Simulation summary

Q: What does DFT-r2SCAN give for Ti5BBi3 (P63/mcm)?
A: The quadrupole coupling size (Bi) is 376 MHz and the highest NQR line (Bi) is 61.3 MHz.